optB88-vdW//rev-vdW-DF2 gives CH3CH2CH* → CH3CH2C* + H* on Ru(0001) (remark: the same calculation in rev-vdW-DF2 missed its lab check) a reaction barrier measured from the adsorbed reactant of 0.03 eV.

r2SCAN+rVV10//rev-vdW-DF2 gives the reaction Mo(OH)Cl4* → MoOCl4* + H* on Mo(321) (remark: the same calculation in rev-vdW-DF2 missed its lab check) a reaction barrier measured from the adsorbed reactant of 0.92 eV.